Simulation summary

Within RPBE//rev-vdW-DF2, CH3CH2CH2CH2(a) → CH3CH2CHCH2(a) + H(a) on the Ru(10-11) facet (remark: not checked against measurements) is found to have a ΔE_rxn (species adsorbed separately) of -0.30 eV. Within optB88-vdW//rev-vdW-DF2, the reaction SiHCH3* → SiCH3* + H* on Si-terminated CoSi2(111) (remark: not checked against measurements) is found to have a ΔE_rxn (species adsorbed separately) of -0.06 eV. The reaction Mo(C6H6)2 → C12H11Mo* + H* (by C-H scission) on bare (001) face of TiSi2 in the C54 structure (Strukturbericht notation) (1.57 nm² of surface per supercell) was studied in rev-vdW-DF2//r²SCAN+rVV10 (remark: not checked against measurements; a structure isn't fully relaxed; the slab has a lower form), where its ΔE, separated reactants → adsorbed products equals -2.69 eV. The reaction C (second layer) + Si (top layer) → C (top layer) + Si (second layer) (direct exchange between the top two layers; the two bonded atoms swap places directly, with no adatom or vacancy to help) on hydrogen-covered silicon (001)-2×1 surface with its in-plane lattice parameter changed by −1.5% (slab model with a 2.29 nm² lateral cell) was studied in rev-vdW-DF2//r²SCAN+rVV10 (remark: not checked against measurements), where its net energy change on reaction, ΔE equals -0.27 eV. The reaction MoCl5 → MoCl4* + Cl* at a full inhibitor layer of thiophene (bound by thiophene → C4H3S* + ½ H2; 3.9 per nm²) on TiN (100), bare (1.78 nm² of surface per supercell) was studied in rev-vdW-DF2//r²SCAN+rVV10 (remark: not checked against measurements), where its ΔE, separated reactants → adsorbed products equals -1.40 eV. Within r²SCAN+rVV10//rev-vdW-DF2, MoBr3_ads → MoBr2_ads + Br_ads on silicon-terminated tetragonal MoSi2(112) (remark: this method puts whole depositions too far uphill) is found to have a ΔE_rxn (species adsorbed separately) of -0.48 eV. Within HSE06-D3(BJ)//r²SCAN+rVV10, the reaction CH3* + H* → CH4(g) (recombinative desorption) at an adatom and the nearest rest atom (N-CH3 and Ga-H) on otherwise H-covered GaN(0001)-2×2 with N adatoms (1.05 nm² cell) (remark: not checked against measurements) is found to have an energy change of reaction, final state = separated products of 2.05 eV, a pre-desorption reaction energy (to adsorbed products) of 1.67 eV and a desorption energy E_des (gaseous product) of 0.38 eV. Within ωB97M-V//r²SCAN+rVV10, the reaction O-H* + O-AlMe(OiPr)* → (O)2Al(OiPr)* + CH4 (later ligand exchange; following O-H* + AlMe2(OiPr) → O-AlMe(OiPr)* + CH4; the grafted Al is bonded to one O and one OH of the surface) on amorphous SiO2 with 4.1 OH/nm² (slab model with a 1.45 nm² lateral cell) (remark: not checked against measurements; one patch of a glass that a learned potential made) is found to have an energy change of reaction, final state = separated products of -0.06 eV and a reaction energy to the separated products at the best site found of -0.21 eV. The reaction Cl* + H* → HCl(g) (recombinative desorption) at the two atoms of one dimer (Ge-Cl and Ge-H) on otherwise H-covered Si0.5Ge0.5(001)-2×1, strained to the lattice of Si (−2.0%) (2.36 nm² cell) was studied in r²SCAN+rVV10 (remark: not checked against measurements; one random arrangement of the alloy), where its energy change of reaction, final state = separated products equals 2.11 eV, its pre-desorption reaction energy (to adsorbed products) equals 1.81 eV and its desorption energy E_des (gaseous product) equals 0.29 eV. the Langmuir–Hinshelwood reaction O* + H2O* → 2 OH* on Mo(321) was studied in optB88-vdW//rev-vdW-DF2 (remark: not checked against measurements), where its ΔE_rxn (species adsorbed separately) equals -0.99 eV. Within RPBE//rev-vdW-DF2, the reaction CoCp(CO)2* → CoCp(CO)* + CO* on Al/Co-terminated CoAl(110) (remark: this method puts whole depositions too far uphill; the program warned about an electronic state) is found to have a ΔE_rxn (species adsorbed separately) of -0.81 eV. Within r²SCAN+rVV10, the reaction SiMe3(NHSiMe3) → C6H18NSi2* + H* (by C-H scission; SiMe3(NHSiMe3) = hexamethyldisilazane) on clean Cu(111) (0.88 nm² of surface per supercell) (remark: not checked against measurements) is found to have a ΔE, separated reactants → adsorbed products of -0.51 eV. Within r²SCAN+rVV10, the reaction Si-CH3 + HF → Si-F + CH4 of one molecule with one Si-CH3 bond in OSG (SiCOH) with two methyl groups per three Si atoms (modeled as Si27C18O45H54) (lowest-lying among such bonds considered) (remark: this method missed its lab check on reaction energies; the glass is a bond-switching model) is found to have an energy change on reaction (starting from the free gas and the empty glass, by-product lost to the gas phase, negative if energetically favoured) of -1.73 eV. Within rev-vdW-DF2//r²SCAN+rVV10, the etch step (*Si)2(*SiH)SiH + H(g) → (*Si)(*SiH)SiH2 + *Si (H• breaking the Si-Si back bond; doped with P; P in place of a subsurface Si, two bonds from the site) on Si(100)-(2×1):H with one H per dimer atom (simulation box with 1.18 nm² in-plane area) (remark: not checked against measurements; a state is metallic, and so sensitive to the k-mesh; for very heavy doping, and the dopant's effect is uncertain by about 0.1 eV) is found to have a reaction energy from separated reactants to product of -1.94 eV. Within RPBE//r²SCAN+rVV10, the etch step *HfBr2 + HBr(g) → *HfBr2-Br + H (on 1 O) (HBr splitting its H-Br bond; once the site has reacted with 2 HBr) on bare m-HfO2(001) surface (periodic surface cell, 1.06 nm² in area) (remark: not checked against measurements; other bonds change too; the product isn't quite the equation's; the surface is metastable, as it has a lower form) is found to have a reaction energy from the separated reactants to the product of -0.64 eV. the reaction PtCl2* + H* → PtCl* + HCl* on Si-terminated PtSi(011) (axes b < a < c) was studied in RPBE//rev-vdW-DF2 (remark: this method puts whole depositions too far uphill), where its ΔE_rxn (species adsorbed separately) equals 1.21 eV. The reaction Hf(NMe2)4 → Hf(NMe2)3* + NMe2* (Hf(NMe2)4 = tetrakis(dimethylamido)hafnium) at a full inhibitor layer of methanethiol (bound by MeSH → CH3S* + ½ H2; 8.1 per nm²), less one molecule per cell, on clean W(110) (1.48 nm² of surface per supercell) was studied in optB88-vdW//r²SCAN+rVV10 (remark: not checked against measurements; the inhibitors move aside, over an unknown barrier; the reference layer relaxed to a lower form), where its ΔE, separated reactants → adsorbed products equals 2.24 eV. Within optB88-vdW//rev-vdW-DF2, dissociation of adsorbed Ir(CF3C(O)CC(CF3)O) into Ir* and CF3C(O)CC(CF3)O* on Ir(111) (remark: this method puts whole depositions too far uphill) is found to have a ΔE_rxn (species adsorbed separately) of 0.31 eV. CNH* → CN* + H* on Al/Rh-terminated RhAl(110) was studied in rev-vdW-DF2 (remark: not checked against measurements), where its ΔE_rxn (species adsorbed separately) equals -0.12 eV. the reaction CH3CH2CHC* → CH3CHCHC* + H* on Al-terminated Al3Ti(110) was studied in optB88-vdW//rev-vdW-DF2 (remark: not checked against measurements), where its ΔE_rxn (species adsorbed separately) equals 0.29 eV. The reaction RuCpEt(CO)2 → Ru(C5H5)Et(CO)* + CO (RuCpEt(CO)2 = dicarbonyl(cyclopentadienyl)(ethyl)ruthenium) on hydroxylated m-ZrO2(-111) slab carrying 4.5 bridging OH per nm² (1.33 nm² of surface per supercell) was studied in r²SCAN+rVV10 (remark: not checked against measurements), where its ΔE, separated reactants → adsorbed products equals -0.13 eV, its reaction energy from the separated reactants to the separated products equals 0.39 eV and its desorption energy E_des of the gas-phase product equals 0.52 eV. Within RPBE//rev-vdW-DF2, loss of the cyclic C(CH2)CHCHCHCH ligand from adsorbed Rh(cyclo-C(CH2)CHCHCHCH) to the Rh(111) surface, leaving Rh* (remark: this method puts whole depositions too far uphill) is found to have a ΔE_rxn (species adsorbed separately) of 0.02 eV. the reaction AlH(N(CH3)2)* → Al(N(CH3)2)* + H* on Al-terminated RuAl(100) was studied in r²SCAN+rVV10//rev-vdW-DF2 (remark: this method puts whole depositions too far uphill), where its ΔE_rxn (species adsorbed separately) equals 0.85 eV. The reaction Si-O + H2 → Si-H + H-O of one molecule with one Si-O bond in vitreous HfSiO4 (at a representative 1.65 Å Si–O bond, with the attacked Si coordinated by 4 O, and the leaving O by 1 Si and 2 Hf at 95° and 127° to that bond) was studied in r²SCAN on r²SCAN+rVV10 geometries (remark: the same calculation in r2SCAN+rVV10 missed its lab check on reaction energies; a learned potential made the glass; other bonds change too; the search is unsure in glasses with a metal), where its energy of the product minus that of the free molecule plus the empty glass equals 1.52 eV. The reaction Si-O + HF → Si-F + H-O of one molecule with one Si-O bond in amorphous organosilicate dielectric (SiCOH) averaging 0.33 methyl groups per silicon atom (simulated as Si30C10O55H30) (for a single site chosen for its low-energy product, bond length 1.63 Å, the Si under attack bound to 3 O and 1 C and the departing O to 2 Si at 151° to that bond) was studied in r²SCAN+rVV10 (remark: this method missed its lab check on reaction energies; the glass is a bond-switching model), where its energy of the product minus that of the free molecule plus the empty glass equals -0.98 eV. Within optB88-vdW//rev-vdW-DF2, the elementary step MoOCl4(ads) + Si(ads) → MoOCl3(ads) + SiCl(ads) on the Si-terminated (110) surface of Mo3Si (remark: this method puts whole depositions too far uphill) is found to have a ΔE_rxn (species adsorbed separately) of -0.32 eV. CH3NCH2(a) → CH3NCH(a) + H(a) on the Si-terminated (111) face of NiSi2 was studied in RPBE//rev-vdW-DF2 (remark: not checked against measurements), where its ΔE_rxn (species adsorbed separately) equals 0.38 eV. Within RPBE//rev-vdW-DF2, cleavage of hydrogen from surface-bound CHNH2, with CNH2 and H both staying adsorbed, on θ-CuAl2(001) terminated by aluminum (remark: not checked against measurements) is found to have a ΔE_rxn (species adsorbed separately) of 1.26 eV. Within rev-vdW-DF2//r²SCAN+rVV10, the reaction 2 As (top layer) → As2(g) + a dimer vacancy (desorption of a group V dimer) at the two atoms of one dimer (bare As and bare As) on clean β2(2×4) reconstruction of AlAs(001) (first-layer dimer, supercell area 2.57 nm²) (remark: not checked against measurements; for the first to leave a perfect terrace) is found to have an energy change of reaction, final state = separated products of 3.74 eV. Within HSE06-D3(BJ)//r²SCAN+rVV10, the reaction WF6 → WF5* + F* on amorphous Al2O3 with 7.2 OH/nm² (1.11 nm² of surface per supercell) (remark: not checked against measurements; one patch of a glass that a learned potential made; other bonds change too; the slab has a lower form) is found to have a ΔE, separated reactants → adsorbed products of -1.66 eV. Within r²SCAN+rVV10//rev-vdW-DF2, the reaction Zr(N(CH3)2)2(Cp)* → Zr(N(CH3)2)2* + (Cp)* on Si-terminated ZrSi2(021) (axes c < a < b) (remark: this method puts whole depositions too far uphill) is found to have a ΔE_rxn (species adsorbed separately) of 0.67 eV. CH3CH(CH3)NCHCNC(CH3)CH3(a) → CH3CH(CH3)NCHCNC(CH2)CH3(a) + H(a) on the Ni(111) facet was studied in r²SCAN+rVV10//rev-vdW-DF2 (remark: not checked against measurements; its magnetic state may differ from rev-vdW-DF2's), where its ΔE_rxn (species adsorbed separately) equals 0.00 eV.